When tetragonal CrF3Rb perovskite is calculated with r2SCAN+rVV10, the E_form is -2.9 eV atom⁻¹.
When AcBiTe (P4/nmm, tetragonal) is calculated with optB86b-vdW, the E_form is -1.3 eV atom⁻¹.
We ran r2SCAN+rVV10 on ordered Ta0.5Nb0.5OI2 (Cm, monoclinic) and found that its E_form is -1.5 eV atom⁻¹.
In the lab, CoSi (P213) shows a formation enthalpy of -100 kJ/mol (298 K). We ran r2SCAN meta-GGA on CoSi (cobalt monosilicide) (P6/mmm, hexagonal) and found that its E_form is -0.3 eV atom⁻¹.